DFT results

Task: estimate the DD-PBE0 on HSE06 geometries result for a vacancy of O next to a vacancy of Zn in wurtzite ZnO (P63mc) (charge +2, spin 1, about Cs symmetry, nucleus: Zn with 4 O at 1.90 to 2.00 Å, 4.69 Å from the atom with the most spin) (remark: the isotropic part lacks core polarization).
Answer: a_iso(⁶⁷Zn) -2.12 MHz and axial component (A∥ − A_iso)/2 of the ⁶⁷Zn hyperfine tensor 0.23 MHz